crystal; symmetry; case; method; density of states within about 0.4 eV of the Fermi level [states/eV per atom]
Mg₁₄CuAl; P6̄m2, no. 187; neutral interstitial aluminum, periodic cell with 48 atoms; GGA-PBEsol; 0.386
Ca3Mg7Ag4; C2/m; -; MS1; 0.508